DFT results

formula; symmetry; system; functional; total magnetization of the cell [μB]
GeO6Si2; C2, No. 5; N incorporated on the O sublattice (site 2 of 3), doped with 16.7% nitrogen; PBEsol; 1